DFT results

compound & case & method & remark & result \\
\hline
interstitial N at the coincidence interface of tetragonal MoSi2(110) with Ti-terminated TiN(111) & most stable interstitial site, one solute atom per 0.71 nm², matched at 4:9 surface cells, rotated by 0.1°, TiN strained by 0.9% and 0.6% & r2SCAN & not checked against measurements; an idealized interface, with no sites tried inside the TiN & segregation energy referenced to an interstitial site in bulk MoSi$_{2}$ (negative values favor segregation) -3.84 eV \\
interstitial F solute at the symmetric tilt grain boundary of C11b MoSi$_{2}$ with boundary plane (112) and tilt axis [1$\bar{1}$0] & areal solute density 1/0.82 nm⁻² & r2SCAN & not checked against measurements & E$_{seg}$,min (bulk interstitial reference in MoSi$_{2}$, negative = bound) -3.24 eV \\